Computed values

amorphous InGaZnO4 with a low mass density of 5.53 g cm⁻³, O atom (neighbours Ga at 1.89 Å (which has 5 O), Zn at 1.94 Å (4 O), Zn at 1.95 Å (4 O); 2.92 Å from the defect) at interstitial H (charge -1; as H on metal; nearest metals Zn at 1.6 Å, Zn at 1.7 Å, In at 2.3 Å, Ga at 3.3 Å and Zn at 3.5 Å) by HSE06 on r²SCAN geometries (remark: such values missed their lab check; a learned potential made the glass; usually not the lowest form at this charge; the sign means little, as η is near 1) → ¹⁷O quadrupolar coupling constant C_Q -5.01 MHz, ηQ 0.92